DFT results

Si-terminated Mo₃Si(110) with one Mo atom 0.6 Å below the surface replaced by Ag; rev-vdW-DF2; Δz of Ag from the topmost clean-surface atoms (positive outward) -0.15 Å; Ag displacement from the ideal lattice site 0.45 Å; distance between Ag and the closest Si atom 2.57 Å; distance between Ag and the closest Mo atom 2.90 Å; QTAIM charge of Ag -0.15 e; maximum displacement of the host atoms 0.06 Å
gas-phase dissociative ionization e⁻ + BF3(NHMe2) → BF3⁺ + HNMe2 + 2 e⁻; r2SCAN-D4//ωB97X-D3(BJ) (remark: not checked against measurements); reaction threshold energy from thermochemistry at 0 K 16.02 eV